DFT results

formula; symmetry; case; theory; remark; result
CaInO6I; P312; -; HSE06; -; calculated smallest direct gap 4.385 eV
MgScHf; P4/nmm; -; PBEsol; -; "elastic constant C33 89.82 GPa; elastic constant C44 55.40 GPa; Drude plasma energy (mean over directions) 3.376 eV; Drude plasma energy (in the basal plane) 3.886 eV; Drude plasma energy (along c) 1.995 eV; resistivity times mean free path, ρλ (mean over directions) 17.45 10⁻¹⁶ Ω m²"
orthorhombic F7Ga2K; Cmmm; -; r²SCAN; -; static permittivity 13.6
hcp Au; P6_3/mmc; +0.5% axial strain in the [11-20] direction; PBEsol; doubtful: the k-mesh, or the interpolation on it, may be too coarse; "energy relative to the unstrained cell 0.189 meV/atom; uniaxial stress, positive in tension 0.701 GPa"
orthorhombic MoS3; Imma; +1% isotropic strain within the (001) plane; r2SCAN-L; -; calculated band gap 0.00 eV
tetragonal BaInLa2N; P4/mmm; -; HSE06; -; volume 29.3 Å³ per atom
hexagonal GaRuY; P-6m2; -; WC; -; "density of states within about 0.2 eV of the Fermi level 0.684 states/eV per atom; mean Fermi velocity 4.566 10⁵ m/s"
B19 MoPt; -; under +3.6% shear between [010] and [001]; r²SCAN; without LO-TO splitting; top optical phonon 225 cm⁻¹
orthorhombic CNNbTa; Pmn2_1; -; rev-vdW-DF2; -; density of states within about 0.2 eV of the Fermi level 0.357 states/eV per atom
monoclinic BrCa4ClH6; C2/m; -0.75% isotropic strain within the (010) plane; PBEsol; -; calculated band gap 1.33 eV
orthorhombic ordered Hf0.5Ti0.5GeO4; Imm2; -; PBEsol; -; energy of formation -2.46 eV per atom
tetragonal Cu2HfSe4Zn; I-4; -; PBE0-1/3; -; volume 23.3 Å³ per atom
rhombohedral AlB3N3Sb; R3m; cell parameters taken from AlB3N3As; PBEsol; without LO-TO splitting; top optical phonon 1259 cm⁻¹
tetragonal AgSeTl; P4/nmm; -; LDA (VWN); doubtful: the gap is so narrow that the bands may be inverted; mean electron mass 0.14 electron masses
BaSe2S; Cc; -; PBEsol; -; "lattice constant a 10.86 Å; lattice constant b 5.945 Å; lattice constant c 7.898 Å; density 4.430 g/cm³; mean distance to the nearest neighbour 2.519 Å; β of the conventional cell 105.8 °"
InAl4Sb5; Imm2; -; r2SCANh; -; calculated smallest direct gap 1.889 eV